DFT results

- Sc3Zr2 in C2/m: DFT-r2SCAN elastic constant C11 125 GPa, elastic constant C12 31.1 GPa, elastic constant C13 44.3 GPa, elastic constant C22 149 GPa, elastic constant C23 26.9 GPa, elastic constant C33 126 GPa
- CoCrGeO6 in P42nm: r²SCAN+U shear modulus 127 GPa, Young's modulus 326 GPa, Poisson ratio 0.29, ρ 5.66 g/cm^3, bulk modulus B 250 GPa, universal anisotropy 2.0
- CsLi3(NO3)4 in R32: DFT-r2SCAN heat of formation -0.97 eV atom⁻¹
- Ti2IrPt in P4/mmm: DFT-r2SCAN spectral position of the reflectivity minimum 410 nm, reflectivity at the dip 51 %
- Pd3Sn2Se2 in R-3m: DFT-r2SCAN Se 4p orbital occupancy per atom 4.4, mean energy of the filled selenium 4p states measured from the Fermi level -3.71 eV
- La5Pt4Au in Immm: DFT-r2SCAN elastic constant C11 113 GPa, elastic constant C12 43.8 GPa, elastic constant C13 69.4 GPa, elastic constant C22 135 GPa, elastic constant C23 43.7 GPa, elastic constant C33 111 GPa
- Cs2Cu2HfS4 in C2/m: r²SCAN + spin-orbit coupling spin splitting ΔEVB 0.00 meV, k-linear spin-splitting coefficient of the valence band 0.00 eV Å, spin splitting of the conduction band 0.00 meV, conduction-band spin-splitting constant α 0.00 eV Å
- MgN2I2 in C2/m: r²SCAN+rVV10 average Bader volume of Mg 6.5 Å3, average Bader volume of N 19.7 Å3, average Bader volume of I 48.9 Å3
- Mg8Ag2In in C2/m: DFT-r2SCAN 400–700 nm absorption cross section per volume of a sphere in water in the small-particle limit 8.2 μm²/μm³, 700–1350 nm absorption cross section per volume of a sphere in water in the small-particle limit 2.0 μm²/μm³
- Li3Y2ScSe6 in C2/m: DFT-HSE06 calculated smallest direct gap 2.86 eV, calculated band gap in the presence of spin-orbit coupling 2.17 eV, calculated min. direct gap (incl. SOC) 2.83 eV
- K2Fe(SO4)2·2H2O in P-1: r²SCAN+U shifted to the HSE06 gap long-wavelength index of refraction 1.58, ε∞ 2.49, refractive index at 589 nm 1.59, birefringence in the long-wavelength limit 0.032, birefringence at a wavelength of 589 nm 0.034, Abbe number 70
- SrFeF6 in R-3m: r²SCAN+U reflectivity (450 nm) 4 %, reflectivity (550 nm) 9 %, reflectivity (633 nm) 8 %, reflectivity (650 nm) 8 %